Computed values

Formula; Space group; Theory; Result
ZnSiN2; P3m1; optB88-vdW; lowest zone-center optical phonon frequency (negative if imaginary) 164.6 1/cm
CdZn3Cl8; R-3m; PET-OMat-S+D3(BJ) (machine-learned potential); lowest zone-center optical phonon frequency (negative if imaginary) 49.59 1/cm
RuWTa2; P4/mmm; MACE-MPA-0 (machine-learned potential); lowest zone-center optical phonon frequency (negative if imaginary) 110.5 1/cm
SnTiS4; Imma; PET-OMat-S (machine-learned potential); lowest zone-center optical phonon frequency (negative if imaginary) -121.7 1/cm
CoIrGe2; P21; PBEsol; lowest zone-center optical phonon frequency (negative if imaginary) 70.34 1/cm
NiPtCo; I4mm; PBEsol; lowest zone-center optical phonon frequency (negative if imaginary) 138.2 1/cm
WSiC2; P3m1; PET-OMAD-S (machine-learned potential); lowest zone-center optical phonon frequency (negative if imaginary) 127.7 1/cm
GaInSc2O6; P-3m1; PBEsol; "lowest zone-center optical phonon frequency (negative if imaginary) 68.93 1/cm; ε∞ (isotropic average) 4.783; orientationally averaged refractive index in the long-wavelength limit 2.187; optical birefringence (extraordinary minus ordinary) -0.047"